First-principles data

At the r2SCAN+rVV10 shifted to the HSE06 gap level, Cd3In2Cl8 (space group C2/m) shows a direct-transition absorption onset at α = 1 × 10⁴ cm⁻¹ of 3.81 eV, a calculated onset–gap separation (E_onset − E_gap) of 0.11 eV, a direct-transition absorption onset at α = 10 × 10⁴ cm⁻¹ of 4.18 eV, a direct optical absorption coefficient α at λ = 589 nm of 0.00 per μm and a maximum theoretical PV efficiency for a 0.5-micrometer-thick absorber (direct absorption only) of 0.2 %.